Calculated properties

- dehydrated a-SiO$_{2}$ surface carrying free OH groups (1.4 per nm²) alongside strained, exposed Si atoms, surface O atom (bonded to Si, and to Hf of the adsorbate; 0.2 Å below the adsorbate-free surface's top heavy atom; one of 2 alike) beside reacted HfF4 (split into F2Hf (on O) and 2 × F (on Si)), adsorption density 0.69 nm⁻²: r2SCAN ΔSCF on r2SCAN+rVV10 geometries (remark: its lab check passed, but had no case like this; one small patch, and a learned potential made the glass; the surface is metastable, as it has a lower form; other products may be lower) core-level O 1s binding energy (from the vacuum level of the adsorbate-free surface, calibrated to one measured line) 537.17 eV, core-level O 1s binding-energy shift (relative to the substrate's own line) -0.99 eV, initial-state part of the O 1s shift (relative to the substrate's own line) -0.69 eV, final-state (screening) part of the O 1s shift (relative to the substrate's own line) -0.30 eV
- hydroxylated monoclinic HfO2(-111), with 2.3 terminal OH and 2.3 bridging OH per nm², O atom (bonded to C, and to Hf of the surface) of intact adsorbed MeCHO, coverage 0.76 per nm²: r2SCAN ΔSCF on r2SCAN+rVV10 geometries (remark: its lab check passed, but had no case like this; a bond of the surface opens) core-level O 1s binding energy (from the vacuum level of the adsorbate-free surface, calibrated to one measured line) 535.69 eV, core-level O 1s binding-energy shift (relative to the substrate's own line) 0.49 eV, initial-state part of the O 1s shift (relative to the substrate's own line) -0.33 eV, final-state (screening) part of the O 1s shift (relative to the substrate's own line) 0.82 eV